Computed values

Na3LiTh2S6 in C2/m
functional: r2SCAN
average volume per atom: 23.8 Å³ per atom

Ba8Rh2Au in #12
functional: r2SCAN+rVV10
average volume per atom: 47.4 Å³ per atom

Ir4Zn5Ga in #12
functional: r2SCAN
average volume per atom: 13.6 Å³ per atom

Sr2Ir3PtAs4 in #115
functional: r2SCAN
average volume per atom: 19.1 Å³ per atom